Simulation summary

Q: What does r²SCAN give for a Ga atom (bonded to 4 O at 1.80 to 1.88 Å) in amorphous phase of In-Ga-Zn-O with 4:2:3 cation stoichiometry (defect-free, quenched sample 3) (remark: such values missed their lab check; a learned potential made the glass; the sign means little, as η is near 1)?
A: The quadrupole coupling C_Q of ⁷¹Ga is -15.4 MHz and the field-gradient asymmetry η is 1.

Task: estimate the HSE result for the N site occupied by Al in a stack of amorphous HfO2 between two TiN(111) contacts with an extra 5.2 O per nm² (in the electrode's outer plane at interface 1, at a site bonded to 6 Ti, 8.6×10¹³ per cm²) (remark: one site in one model; the defect moves or rebonds away from this site; includes a wider rearrangement of the stack; run without spin; a hybrid's energy for a metal is a doubtful reference; not checked against measurements).
Answer: formation energy at the electrode's Fermi level (against fcc Al and N2 molecules) 5.48 eV

Task: estimate the ωB97X-D3(BJ) result for gaseous GaClBr⁻ (singlet, anion of: bromochlorogallium).
Answer: Hirshfeld charge on the Ga atom -0.05 e, Hirshfeld charge on the Cl atom -0.46 e and Hirshfeld charge on the Br atom -0.49 e

Q: What does r2SCAN+rVV10//rev-vdW-DF2 give for the reaction Ta(N(CH3)2)2* + H* → Ta(N(CH3)2)* + HN(CH3)2* on N-terminated ε-TaN(10-11) (remark: this method puts whole depositions too far uphill)?
A: The reaction energy (each species adsorbed separately) is 1.13 eV.

Task: estimate the r2SCAN+rVV10 result for the band of the rock of CH3 bonded to C (mixed with the rock of CH2 bonded to C and N; the 3rd highest in wavenumber of 3 such; one mode per cell) at the reacting site after the step O-H* + Hf(NEtMe)4 → O-Hf(NEtMe)3* + HNEtMe on OH/H-terminated Ge(100)-(2×1) (one of each per dimer, all OH on the same side of the dimer row) (1.3 nm² cell) (remark: the product may have lower forms).
Answer: harmonic wavenumber 818 cm-1 and harmonic wavenumber with D in place of H 599 cm-1

Q: What does HSE06 ΔSCF on HSE06+D3(BJ) geometries give for an N atom (bonded to 3 B at 1.44 Å; 1.8 Å into the h-BN from the interface) in a stack of h-BN on monolayer MoS2 (remark: atoms' shifts narrowly missed their lab check; one small model of the interface)?
A: The core-level N 1s binding-energy shift (relative to the mean line inside the h-BN) is -0.08 eV.

Q: What does PBE0-D3(BJ)//ωB97X-D3(BJ) give for the gas-phase ion-pair formation e⁻ + GaMe2(OMe) → GaMe(OMe)⁺ + CH3⁻ + e⁻ (remark: not checked against measurements)?
A: The thermochemical threshold energy at 0 K is 9.75 eV.

Q: What does harmonic transition-state theory on r2SCAN+rVV10//rev-vdW-DF2 give for bond scission in SiClCH3* yielding SiCH3* + Cl* on hexagonal MoSi2(10-11) terminated by Si atoms (remark: the same calculation in rev-vdW-DF2 missed its lab check on barriers; the saddle has no imaginary mode on a rigid slab; the surface itself rearranges)?
A: The log10 of the forward rate constant in s⁻¹ (200 °C) is 10.7, the log10 of the forward rate constant in s⁻¹ (300 °C) is 10.9, the log10 of the forward rate constant in s⁻¹ (400 °C) is 11.1 and the log10 of the backward rate constant in s⁻¹ (300 °C, per site at unit coverages) is 5.8.